{"compound": "Ru(C6H6)(chd)-exposed amorphous HfO2 (6.7 OH·nm⁻²) carrying O-Ru(C6H6)(chd·H)* from reaction with O-H*", "system": "reaction Ru(C6H6)(chd·H)* + H2 → Ru(chd·H)(H2)* + C6H6 (with the co-reactant's H-H bond parted), 1.19 nm² cell", "method": "r²SCAN+rVV10", "remark": "not checked against measurements; a structure isn't fully relaxed; one patch of a glass that a learned potential made", "reaction energy to the adsorbed products, relative to the separated reactants [eV]": -0.53, "reaction energy from the separated reactants to the separated products [eV]": 0.26, "energy of desorption of the volatile product [eV]": 0.80}
{"compound": "TiN(111), with a full layer of O in the places of the next N, and H on one O in three", "system": "reaction Ru(PhEt)(Et-chd) → C16H21Ru* + H* (by C-H scission; Ru(PhEt)(Et-chd) = (1-ethyl-1,4-cyclohexadiene)(ethylbenzene)ruthenium), 0.93 nm² cell", "method": "r²SCAN+rVV10", "remark": "not checked against measurements", "reaction energy to the adsorbed products, relative to the separated reactants [eV]": 1.14}
{"compound": "amorphous SiO2 with 4.1 OH/nm²", "system": "reaction AlH3(NMe3) → AlH3* + NMe3 (AlH3(NMe3) = trihydrido(trimethylamine)aluminium) at a full inhibitor layer of (dimethylamino)trimethylsilane (bound by SiMe3(NMe2) + H* → SiC3H9* + C2H7N; 2.8 per nm²), less one molecule per cell,, 1.45 nm² cell", "method": "optB88-vdW//r²SCAN+rVV10", "remark": "not checked against measurements; one patch of a glass that a learned potential made; the slab has a lower form", "reaction energy from the separated reactants to the separated products [eV]": 0.43}
{"compound": "clean Cu(111) surface", "system": "reaction SiMe2Cl2 → SiMe2Cl* + Cl* (SiMe2Cl2 = dichlorodimethylsilane), 0.88 nm² cell", "method": "rev-vdW-DF2//r²SCAN+rVV10", "remark": "not checked against measurements", "reaction energy to the adsorbed products, relative to the separated reactants [eV]": -0.70}
{"compound": "bare Ru(0001)", "system": "reaction Ru(tmm)(CO)3 → C7H5O3Ru* + H* (by C-H scission; Ru(tmm)(CO)3 = tricarbonyl(trimethylenemethane)ruthenium) at a full inhibitor layer of butylamine (bound by BuNH2 → C4H10N* + ½ H2; 2.5 per nm²), 1.57 nm² cell", "method": "optB88-vdW//r²SCAN+rVV10", "remark": "not checked against measurements; the inhibitors move aside, over an unknown barrier", "reaction energy to the adsorbed products, relative to the separated reactants [eV]": -0.46}